Simulation summary

Crystal; Space group; Case; Functional; Remark; Result; experiment
CdO; F-43m; (110) surface, 14.2 Å film; GGA-PBE; -; electron affinity 5.35 eV; -
rutile tin dioxide; -; neutral V(Sn) center, 24-atom cell, O-rich; MACE-MPA-0+D3(BJ) (machine-learned potential); -; E_form 6.51 eV; -
TiFeB2; Pmn21; neutral B vacancy (9-fold site), 32-atom cell; GGA-PBE; not the ground state; "density of states within about 0.4 eV of the Fermi energy 0.590 states/eV per atom; spin polarisation in the vicinity of the Fermi level -1.83 %; net magnetic moment of the simulation cell (spin only) 9.053 Bohr magnetons; largest atomic spin magnetic moment 1.333 Bohr magnetons"; -
TiTaAl4; Amm2; W(Ta) center, 1 in 6; GGA-PBE; -; "a-axis length 3.991 Å; unit-cell edge length b 3.924 Å; cell parameter along the c axis 12.24 Å; average bond length at the dopant site (12 nearest neighbors) 2.833 Å; relative change in volume per atom -0.553 %"; -
2H-Si0.5Ge0.5; -; (10-10) surface, 16.9 Å film, hydrogen-capped; GGA-PBEsol; -; electron affinity 3.72 eV; -
CoNiGeSi; Pmm2; (110) surface, 4.4 Å film; LDA; -; density of states within about 0.2 eV of the Fermi energy 0.956 states/eV per atom; -
Al2InNP2; Pm; -; r²SCAN; -; ΔH_f -0.59 eV atom⁻¹; -
Cd3Hg3Se2Te4; P1; I(Se) center (site 1 of 2), 1 in 4; r²SCAN; -; substitution energy E_sub 0.56 eV; -
high-temperature clinoenstatite (magnesium metasilicate); -; (001) surface, 9.9 Å film; GGA-PBE; -; electron affinity 3.17 eV; -
Ga3Al2InN6; P31m; -; SevenNet-0+D3(BJ) (machine-learned potential); -; ΔH_f -0.82 eV atom⁻¹; -
MoReS4; Pmma; -; rev-vdW-DF2; -; average volume per atom 17.6 Å^3/atom; -
CoSb2Te4; R-3m; -; rev-vdW-DF2; -; "a-axis length 4.064 Å; cell parameter along the c axis 40.35 Å; mass density 7.017 g/cm³; ⟨d_NN⟩ 2.840 Å; avg. interlayer spacing 13.45 Å"; -
double perovskite barium zinc tungstate; -; neutral W(Zn) center, 40-atom cell, from the pure elements; r²SCAN; -; E_form 1.55 eV; -
MnCo; P-6m2; (11-20) surface, 8.5 Å film; WC; doubtful; WF 4.05 eV; -
Al3Sb2P; I-4m2; (100) surface, 8.5 Å film; GGA-PBE; -; surface energy 0.57 J/m^2; -
Na2AgCuI4; P-42m; -; GGA-PBE; -; ΔH_f -0.80 eV atom⁻¹; -
ordered Hf0.25Zr0.75N; Pm-3m; neutral H(i) center, 32-atom cell, from the pure elements; MACE-MPA-0 (machine-learned potential); -; E_form 0.88 eV; -
ordered Hf0.5Zr0.25Ti0.25O2; P-42m; neutral V(O) center (4-fold site), 24-atom cell, from the pure elements; SevenNet-l3i5+D3(BJ) (machine-learned potential); -; E_form 6.04 eV; -
Mn3Sn; P63/mmc; (0001) surface, 6.4 Å film; GGA-PBEsol; -; net spin moment 1.51 Bohr magnetons per atom; -
Hf5C2N3; C2/m; neutral B(i) center, 30-atom cell, from the pure elements; GGA-PBEsol; -; E_form 3.36 eV; -
C15 ZrMo2; Fd-3m; Hf substituting for Zr, 1 in 8; r²SCAN; -; substitution energy E_sub -0.10 eV; -
WRe; Cmmm; Mn(W) center, 12.5% Mn; GGA-PBEsol; -; "a-axis length 3.093 Å; unit-cell edge length b 4.409 Å; cell parameter along the c axis 4.388 Å; average bond length at the dopant site (8 nearest neighbors) 2.668 Å; relative change in volume per atom -1.456 %"; -
zincblende gallium arsenide; F-43m; (110) surface, 8.0 Å film; r²SCAN; -; electron affinity 3.92 eV; electron affinity = 4.07 eV (single crystal, (110) face, photoelectric threshold minus gap)
Pb3ZrHf2O9; Amm2; -; GGA-PBEsol; -; ΔH_f -2.63 eV atom⁻¹; -